First-principles data

clean strained Si(001)-(2×1), ε_∥ = −1.5%, neutral S atom on Si's site, surface supercell of 2.29 nm² | RPBE//r2SCAN+rVV10 (remark: r2SCAN+rVV10 missed its lab check; its electronic state is in doubt; may include the trapping of the dopant's carrier) | segregation energy from the ninth atomic layer to the third atomic layer (under a dimer row) (negative if favourable) -1.00 eV | segregation energy from the ninth atomic layer to the fourth atomic layer (between the dimer rows) (negative if favourable) -0.20 eV | segregation energy from the ninth atomic layer to the sixth atomic layer (negative if favourable) -0.09 eV